1. TiCoGe (space group P-62m, hexagonal), (11-21) face: r2SCAN meta-GGA r2SCAN E_ads(H2O, molecular) -1.04 eV
2. Ta5Rh (space group Cmmm, orthorhombic), (001) face: r2SCAN meta-GGA r2SCAN E_ads(H2O, molecular) -1.10 eV
3. full-Heusler Ru2TiSi, (110) face: r2SCAN meta-GGA r2SCAN E_ads(H2O, molecular) -0.94 eV
4. InTe2 (space group Cmcm), (130) surface: r2SCAN meta-GGA r2SCAN E_ads(H2O, molecular) -0.48 eV
5. MgPtIn (space group Pnma, orthorhombic), (101) face: r2SCAN meta-GGA r2SCAN E_ads(H2O, molecular) -0.80 eV
6. HfZrRu2 (space group Fm-3m, cubic), (110) face: r2SCAN meta-GGA r2SCAN E_ads(H2O, molecular) -0.92 eV
7. HfZrIr (space group Pnma, orthorhombic), (010) face: r2SCAN meta-GGA r2SCAN E_ads(H2O, molecular) -1.08 eV
8. Zr5N2 (space group C2/c, monoclinic), (112) face: r2SCAN meta-GGA r2SCAN E_ads(H2O, molecular) -1.10 eV
9. FeCo2Sn3 (space group Pmma, orthorhombic), (010) face: r2SCAN meta-GGA r2SCAN E_ads(H2O, molecular) -0.31 eV
10. Ir2ZnSi (space group Fm-3m), (110) surface: r2SCAN meta-GGA r2SCAN E_ads(H2O, molecular) -0.45 eV
11. W4Mo (space group I4/m, tetragonal), (310) face: r2SCAN meta-GGA r2SCAN E_ads(H2O, molecular) -0.68 eV
12. MoCoB (space group Pnma, orthorhombic), (210) face: r2SCAN meta-GGA r2SCAN E_ads(H2O, molecular) -0.97 eV
13. Zr3TiN4 (space group R-3m), (01-18) surface: r2SCAN meta-GGA r2SCAN E_ads(H2O, molecular) -0.71 eV
14. Co4Cd (space group I4/m, tetragonal), (121) face: r2SCAN meta-GGA r2SCAN E_ads(H2O, molecular) -0.52 eV
15. La3AsTe3 (space group P21/m), (001) surface: r2SCAN meta-GGA r2SCAN E_ads(H2O, molecular) -0.86 eV
16. BaIrAs2 (space group Cmcm, orthorhombic), (010) face: r2SCAN meta-GGA r2SCAN E_ads(H2O, molecular) -0.75 eV
17. L12 Zr3Al, (100) face: r2SCAN meta-GGA r2SCAN E_ads(H2O, molecular) -0.87 eV
18. TaNb (space group Cmmm, orthorhombic), (001) face: r2SCAN meta-GGA r2SCAN E_ads(H2O, molecular) -0.70 eV
19. MnNiAs (space group Pnma, orthorhombic), (210) face: r2SCAN meta-GGA r2SCAN E_ads(H2O, molecular) -0.61 eV
20. TaNb2Mo2 (space group I4/mmm, tetragonal), (110) face: r2SCAN meta-GGA r2SCAN E_ads(H2O, molecular) -0.68 eV
21. TiCo4Ga3 (space group I4/mmm, tetragonal), (100) face: r2SCAN meta-GGA r2SCAN E_ads(H2O, molecular) -0.87 eV
22. hexagonal FeGe (space group P6/mmm), (0001) surface: r2SCAN meta-GGA r2SCAN E_ads(H2O, molecular) -0.17 eV
23. Ti8Ga4CN3 (space group P-3m1, trigonal), (10-10) face: r2SCAN meta-GGA r2SCAN E_ads(H2O, molecular) -0.88 eV
24. Ti7Sn4 (space group R-3m), (02-21) surface: r2SCAN meta-GGA r2SCAN E_ads(H2O, molecular) -1.06 eV
25. Dy3Cu6Sn5 (space group Immm, orthorhombic), (011) face: r2SCAN meta-GGA r2SCAN E_ads(H2O, molecular) -0.98 eV
26. Co23B6 (space group Fm-3m), (111) surface: r2SCAN meta-GGA r2SCAN E_ads(H2O, molecular) -0.64 eV
27. TiTa4S10 (space group C2/m, monoclinic), (001) face: r2SCAN meta-GGA r2SCAN E_ads(H2O, molecular) -0.10 eV
28. face-centered cubic cobalt, (111) face: r2SCAN meta-GGA r2SCAN E_ads(H2O, molecular) -0.33 eV
29. Y2NiIn2Sn4 (space group Cmmm, orthorhombic), (010) face: r2SCAN meta-GGA r2SCAN E_ads(H2O, molecular) -0.87 eV
30. Li6Cu7 (space group R-3m), (0001) surface: r2SCAN meta-GGA r2SCAN E_ads(H2O, molecular) -0.91 eV
31. Tm3Pd4Ge4 (space group Immm), (121) surface: r2SCAN meta-GGA r2SCAN E_ads(H2O, molecular) -1.11 eV
32. MnRuAs2 (space group P21/m), (10-1) surface: r2SCAN meta-GGA r2SCAN E_ads(H2O, molecular) -0.73 eV